Calculated properties

r2SCAN run on fluorite-type PtSn2 (Fm-3m), (110) surface, 9.1 Å film finished: density of states within about 0.2 eV of the Fermi level = 0.298 states/eV per atom
GAM run on WRh3 (P63/mmc, hexagonal) finished: density of states within about 0.2 eV of the Fermi level = 0.785 states/eV per atom
r2SCAN run on Ba4Sr2Ca3 (C2/m, monoclinic), (010) facet, 9.3 Å slab finished: density of states within about 0.2 eV of the Fermi level = 1.636 states/eV per atom
HSE06 run on Ta3Pt4, slab model of the (110) surface, thickness ≈ 7 Å, Nb substituted for the outermost Ta finished: density of states within about 0.2 eV of the Fermi level = 0.461 states/eV per atom
PBEsol run on TiTa6Nb2 (P-3m1, trigonal), (10-10) facet, 8.0 Å slab finished: density of states within about 0.2 eV of the Fermi level = 1.452 states/eV per atom
r²SCAN+SOC run on Au2Bi3 (P63/mmc, hexagonal) (remark: doubtful) finished: density of states within about 0.2 eV of the Fermi level = 0.437 states/eV per atom
mBEEF run on Mg3AuAg2 (P4/mmm, tetragonal), (110) facet, 9.3 Å slab (remark: doubtful) finished: density of states within about 0.2 eV of the Fermi level = 0.301 states/eV per atom
r²SCAN+D3(BJ) run on YGeS (P4/nmm, tetragonal), (101) facet, 10.3 Å slab (remark: doubtful) finished: density of states within about 0.2 eV of the Fermi level = 0.198 states/eV per atom
HSE06 run on Ca2YAg (P4mm, tetragonal), (110) facet, 5.2 Å slab finished: density of states within about 0.2 eV of the Fermi level = 0.698 states/eV per atom
PBEsol run on tetragonal CsO2 (I4/mmm), (001) surface, 14.3 Å film finished: density of states within about 0.2 eV of the Fermi level = 2.248 states/eV per atom
PBEsol run on Sc2IrCo (Fm-3m, cubic) finished: density of states within about 0.2 eV of the Fermi level = 0.344 states/eV per atom, mean Fermi velocity = 4.623 10⁵ m/s, spin polarisation near the Fermi level = 33.89 %, largest spin moment on one atom = 0.411 μB
LDA run on MoCoNi2Si5 (Imm2), (100) surface, 3.8 Å film finished: density of states within about 0.2 eV of the Fermi level = 0.775 states/eV per atom
PBEsol run on SrMgPd2 (R-3m, rhombohedral), (11-20) facet, 9.0 Å slab (remark: doubtful) finished: density of states within about 0.2 eV of the Fermi level = 0.393 states/eV per atom
r2SCAN run on MgIn2 (Cm, monoclinic), (010) facet, 8.4 Å slab (remark: doubtful) finished: density of states within about 0.2 eV of the Fermi level = 0.402 states/eV per atom
r2SCAN run on ScZr4Cu (P4/mmm, tetragonal), (101) facet, 12.3 Å slab finished: density of states within about 0.2 eV of the Fermi level = 1.135 states/eV per atom
GAM run on Fe3B (Pnma), (010) surface, 16.3 Å film finished: density of states within about 0.2 eV of the Fermi level = 0.694 states/eV per atom, spin polarisation near the Fermi level = -56.31 %, largest spin moment on one atom = 2.771 μB
PBEsol run on Fe2Co2Ni (R3m, rhombohedral), (11-20) facet, 4.9 Å slab finished: density of states within about 0.2 eV of the Fermi level = 1.218 states/eV per atom, spin polarisation near the Fermi level = -70.33 %, largest spin moment on one atom = 2.929 μB
PBEsol run on MgScNi, slab model of the (001) surface, ca. 8 Å thick, in the ordered crystal's own setting, outermost Mg sites occupied by Zn finished: density of states within about 0.2 eV of the Fermi level = 0.879 states/eV per atom
r²SCAN+rVV10+SOC run on W2IrPt (P4/mmm), (110) surface, 3.9 Å film (remark: doubtful) finished: density of states within about 0.2 eV of the Fermi level = 0.688 states/eV per atom
optPBE-vdW run on TaRhCoZn (F-43m, cubic), (110) facet, 4.2 Å slab finished: density of states within about 0.2 eV of the Fermi level = 0.562 states/eV per atom, largest spin moment on one atom = 0.000 μB
HISS run on Y5PdIn4 (P4/mmm, tetragonal), (110) facet, 9.9 Å slab finished: density of states within about 0.2 eV of the Fermi level = 0.532 states/eV per atom
HISS run on Ta3Nb4Rh (P4/mmm, tetragonal) finished: density of states within about 0.2 eV of the Fermi level = 0.779 states/eV per atom
r2SCAN run on Pd6Zn2B, (111) film, about 9 Å thick (on the ordered crystal's own axes), with Ni for the outermost Pd (remark: doubtful) finished: density of states within about 0.2 eV of the Fermi level = 0.676 states/eV per atom
r2SCAN run on V3WCr (C2/m), (001) surface, 5.8 Å film finished: density of states within about 0.2 eV of the Fermi level = 1.099 states/eV per atom
GAM run on Y2Zr2N3 (C2/m, monoclinic) finished: density of states within about 0.2 eV of the Fermi level = 0.354 states/eV per atom
r2SCAN run on AgAuTe (C2/m), (001) surface, 16.7 Å film finished: density of states within about 0.2 eV of the Fermi level = 0.132 states/eV per atom
HSE06 run on Rh2Ga5 (C2/c, monoclinic), (001) facet, 7.1 Å slab finished: density of states within about 0.2 eV of the Fermi level = 0.260 states/eV per atom
PBEsol run on AuInBi (P3m1, trigonal), (11-20) facet, 4.7 Å slab finished: density of states within about 0.2 eV of the Fermi level = 0.543 states/eV per atom
r2SCAN run on PtNiAl2, slab model of the (110) surface, thickness ≈ 8 Å, Ti substituted for the outermost Al (remark: doubtful) finished: density of states within about 0.2 eV of the Fermi level = 0.570 states/eV per atom
r2SCAN run on Hf3RhCo2 (Cmmm, orthorhombic), (100) facet, 9.0 Å slab finished: density of states within about 0.2 eV of the Fermi level = 0.581 states/eV per atom
HSE06 run on Ta3WRu2 (Imma, orthorhombic), (001) facet, 13.4 Å slab finished: density of states within about 0.2 eV of the Fermi level = 0.386 states/eV per atom
SG4 run on Ag4ZnIn2 (C2/m, monoclinic) finished: density of states within about 0.2 eV of the Fermi level = 0.287 states/eV per atom